DFT results

1. clean W(110) surface, full inhibitor layer of acetic acid (bound by AcOH → C2H3O2* + ½ H2), 1.48 nm² cell, 7.4 molecules per nm²: r2SCAN+rVV10 work function 2.82 eV
2. amorphous Ta2O5 with 4.7 OH per nm², bis(ethylcyclopentadienyl)ruthenium adsorbed, 1.27 nm² cell, gas at 10 Pa: transition-state theory on ωB97M-V//r2SCAN+rVV10 (remark: not checked against measurements; one patch of a glass that a learned potential made; the slab has a lower form) log10 of the equilibrium fractional coverage by the intact molecule, ignoring reactions (250 °C) -0.6
3. a-InGaZnO (In:Ga:Zn = 1:1:4), O atom (bonded to 3 In and 1 Zn; 3.14 Å from the defect) at an O vacancy (charge 0; the missing O was bonded to 2 In and 2 Zn; nearest metals In at 1.8 Å, In at 2.2 Å, Zn at 2.4 Å, Zn at 3.0 Å and Zn at 3.4 Å): LAK on r2SCAN geometries (remark: such values missed their lab check; a learned potential made the glass; it may ionize in a larger cell) quadrupole coupling C_Q of ¹⁷O 2.51 MHz
4. InAs(110) clean surface, reaction P (adatom) + As (top layer) → P (top layer) + As (adatom) (an adatom's exchange into the top layer), 1.57 nm² cell: RPBE//r2SCAN+rVV10 (remark: not checked against measurements; a lower path may exist) activation barrier 0.58 eV, reverse barrier 0.65 eV, overall barrier (largest rise from any state to a later one) 0.64 eV
5. phosphosilicate glass with one P to eight Si (modelled as Si32P4O74), reaction Si-O + H2 → Si-H + H-O of one molecule with one Si-O bond, at one 1.62 Å bond picked as typical, with the attacked Si bonded to 4 O, and the leaving O to 2 Si at an angle of 148° to the bond: PBE0-D3(BJ) on r2SCAN+rVV10 geometries (remark: barely checked against measurements; the glass is a bond-switching model; probably about 0.2 eV too low, to judge by coupled cluster on molecules) transition-state energy (relative to the free gas and the empty glass) 2.72 eV, activation barrier (from the molecule's lowest state beside the bond) 2.65 eV
6. indium zinc oxide (amorphous, 1 In per 3 Zn), O atom (bonded to 1 In and 3 Zn; 3.71 Å from the defect) at interstitial H (charge +1; as a hydroxyl; nearest metals Zn at 2.3 Å, In at 2.7 Å, Zn at 2.7 Å, Zn at 2.8 Å and In at 2.8 Å): r²SCAN (remark: such values missed their lab check; a learned potential made the glass) quadrupole coupling C_Q of ¹⁷O 2.38 MHz, field-gradient asymmetry η 0.41
7. aqueous [Ga(C4H4O6)(H2O)4]⁺, octahedral, singlet, ligand bound by 1 alcohol O and 1 carboxyl O, protonated at alcohol O and carboxyl O; ligand, in any protonation state: L-tartrate: ωB97M-V/SMD//B3LYP-D4 with no outer waters Wiberg bond order from Ga to the ligand's alcohol O 0.57, Wiberg bond order from Ga to the ligand's carboxyl O 0.46, lowest Wiberg bond order from Ga to water 0.35, highest Wiberg bond order from Ga to water 0.37
8. amorphous SiO2 with 4.1 OH per nm², reaction Ru(dmbd)(CO)3 → Ru(dmbd)(CO)2* + CO (Ru(dmbd)(CO)3 = tricarbonyl(2,3-dimethylbutadiene)ruthenium) at a full inhibitor layer of acetic acid (bound by AcOH + OH* → C2H3O2* + H2O; 3.4 per nm²), less one molecule per cell,, 1.45 nm² cell: r2SCAN+rVV10 (remark: not checked against measurements; one patch of a glass that a learned potential made; the slab has a lower form) transition-state energy (relative to the separated reactants) 1.05 eV, activation barrier (from the adsorbed state) 1.78 eV, reaction energy (from the separated reactants to the adsorbed products) 1.00 eV, reaction energy (from the separated reactants to the separated products) 1.19 eV
9. Mo adatom on a freestanding 2H-MoTe2 monolayer: rev-vdW-DF2 (remark: the same atoms are lower as another defect; not checked against measurements) formation energy when neutral (from bcc Mo) 5.56 eV, formation energy when neutral (Mo-rich) 5.56 eV, formation energy when neutral (Te-rich) 6.09 eV
10. zinc blende GaP in F-43m, native Ga interstitial, charge 0, spin 1/2, about Cs symmetry, nucleus: P with 4 Ga at 2.36 to 2.38 Å, 3.45 Å from the atom with the most spin, mean of 2 alike: r2SCAN on HSE06 geometries (remark: this charge is never the stable one; the state is in doubt) net spin on the atom (in its Voronoi cell) 0.019 electrons
11. decomposition of surface-bound SiSiSi to surface-bound Si2 and silicon adatom on Ir(211): harmonic transition-state theory on RPBE//rev-vdW-DF2 (remark: an adsorbate's atoms are at most weakly bonded to each other; the barrier may be too low, as DFT didn't follow the whole path) log10 of the forward rate constant in s⁻¹ (200 °C) 6.8, log10 of the forward rate constant in s⁻¹ (300 °C) 7.9, log10 of the forward rate constant in s⁻¹ (400 °C) 8.6
12. bare Mo(110), reaction MoOCl4 → MoOCl3* + Cl* at a full inhibitor layer of pyridine (bound by pyridine → C5H4N* + ½ H2; 4.6 per nm²), less one molecule per cell,, 1.54 nm² cell, gas at 10 Pa: transition-state theory on rev-vdW-DF2//r2SCAN+rVV10 (remark: not checked against measurements; from a constrained structure, not a true saddle; the inhibitors move aside, over an unknown barrier; with estimated vibrations) log10 of the net rate per site in s⁻¹, ignoring competing reactions (250 °C) 4.2, log10 of the net rate per site in s⁻¹, ignoring competing reactions (400 °C) 4.1, log10 of the net rate per site in s⁻¹, ignoring competing reactions (550 °C) 4.0